Simulation summary

Q: What does PBEsol on rescaled r²SCAN geometries give for He trapped at a vacancy of Si in TiSi (Pnma) (He next to 3 Ti) (remark: not checked against measurements)?
A: The binding energy Eb between the vacancy and the He interstitial (zero-point vibrations omitted, positive if binding is favourable) is 2.74 eV and the energy released when the vacancy captures an interstitial He atom (positive if exothermic, with r²SCAN zero-point correction) is 2.75 eV.